Calculations on a sheet of 3R-MoS2 (R3m) (3 layers) with r2SCAN+D3(BJ) (remark: doubtful) yield an electron affinity of 4.46 eV. Measurements on MoS2 (P63/mmc) find an electron affinity of 4 eV.
Calculations on the (111) fluorite-type barium difluoride surface (10.8-Å-thick slab) with PBE yield an electron affinity of 1.17 eV.
With HSE06@PBE, we obtain for a two-dimensional (2D) nanosheet of ordered InSe0.5S0.5 (R3m, rhombohedral) (2 monolayers) (remark: doubtful) an electron affinity of 4.61 eV.
Calculations on the (11-20) 15R-zinc monosulfide surface (R3m, rhombohedral) (3.8-Å-thick slab) with PBEsol yield an electron affinity of 3.16 eV. In the lab, ZnS (cubic, F-43m) shows an electron affinity of 3.9 eV (298 K).
Calculations on the (100) surface of stishovite (SiO2) (P42/mnm) (18.9 Å film) with LDA yield an electron affinity of 4.30 eV. In experiments on SiO2 (amorphous), the electron affinity is 0.9 eV (300 K, approximate).
Calculations on a sheet of NbS2Br2 (P-1) (1 layer) with HSE06@PBE yield an electron affinity of 3.40 eV.
Calculations on the (010) ordered Sc0.8Al0.2N surface (Immm, orthorhombic) (6.7-Å-thick slab) with HSE03 yield an electron affinity of 2.77 eV.
Calculations on a (111) slab of Si (elemental silicon) (9.4 Å layer with hydrogen surface passivation) with WC yield an electron affinity of 3.77 eV.
With WC, we obtain for the (001) scheelite-type lead tungsten oxide surface (8.9-Å-thick slab) an electron affinity of 3.93 eV.
With LDA, we obtain for a sheet of 3R-MoSSe (R3m) (3 layers) (remark: doubtful) an electron affinity of 3.88 eV.
With HSE06, we obtain for the (100) surface of ZrHfO4 (I-4m2) (4.0 Å film) an electron affinity of 2.31 eV.
With PBE+D3(BJ), we obtain for a sheet of CdCl2 (R-3m) (2 layers) an electron affinity of 4.23 eV.
With PBE, we obtain for the (010) surface of GaAl2As2Sb (Cm) (8.4 Å film) an electron affinity of 4.05 eV.
Calculations on the (11-20) ordered ZnS0.5Se0.5 surface (R3m, rhombohedral) (3.9-Å-thick slab) with PBE yield an electron affinity of 3.22 eV.
With PBE, we obtain for a (100) slab of NaCuSe (sodium copper selenide) (P4/nmm, tetragonal) (10.1-Å-thick slab) an electron affinity of 3.41 eV.
With PBE, we obtain for a (001) slab of MgO (magnesium monoxide) (6.3-Å-thick slab) an electron affinity of 1.66 eV. In the lab, MgO (Fm-3m) shows an electron affinity of 0.85 eV.
Calculations on the (11-20) surface of Al2NP (P3m1) (8.7 Å film) with r2SCAN yield an electron affinity of 3.69 eV.
Calculations on the (100) beta-GaAlO3 surface (C2/m, monoclinic) (11.8-Å-thick slab) with LDA yield an electron affinity of 4.37 eV.
Calculations on a (100) slab of ScTaO4 (scandium orthotantalate) (I-4m2, tetragonal) (5.9-Å-thick slab) with HSE06 yield an electron affinity of 3.66 eV.
With r2SCAN, we obtain for a two-dimensional (2D) nanosheet of α-tin(II) oxide (3 monolayers) an electron affinity of 3.81 eV. As measured, SnO (P4/nmm) has an electron affinity of 3.8 eV (printed film about 4 nm thick, UPS).
With HSE06@PBE, we obtain for a sheet of AlCl3 an electron affinity of 1.79 eV.
Calculations on the (11-20) TaLi2SbO6 surface (R-3, rhombohedral) (10.3-Å-thick slab) with PBEsol yield an electron affinity of 4.84 eV.
With rev-vdW-DF2, we obtain for a two-dimensional (2D) nanosheet of BiSbTe3 (C2/m, monoclinic) (1-layer) an electron affinity of 4.45 eV.
Calculations on a (110) slab of Ca3CdO4 (calcium cadmium oxide) (P4/mmm, tetragonal) (4.8-Å-thick slab) with PBEsol yield an electron affinity of 2.23 eV.